At the RPBE level, Cl_Cu substitution at the metastable configuration of the coincidence-site-lattice interface between Al-terminated θ-CuAl₂(001) and Ta-terminated WC-type TaN(0001) (areal solute density 1/1.08 nm⁻², commensurate 3:15 surface cells, θ = 15°, ε(TaN) = 0.1%, -3.7%) (remark: not checked against measurements; an idealized interface, with no sites tried inside the TaN; the clean interface may be only metastable; may depend strongly on the coverage; the solute relaxes over 1 Å off that site) shows a segregation energy from its most stable form, off the lattice sites beside an empty Cu site, in bulk CuAl2 (negative if bound) (most stable site) of -1.78 eV.
At the RPBE level, Cl_Cu at the Al-terminated θ-CuAl₂(001)/O-terminated α-quartz SiO₂(0001) coincidence interface (areal solute density 1/1.08 nm⁻², commensurate 3:5 surface cells, θ = 15°, ε(SiO₂) = 3.5%, -0.4%) (remark: not checked against measurements; an idealized interface, with no sites tried inside the SiO2; the partner has distorted; a lower structure may exist; the solute relaxes over 1 Å off that site) shows a segregation energy from its most stable form, off the lattice sites beside an empty Cu site, in bulk CuAl2 (negative if bound) (most stable site) of -2.95 eV.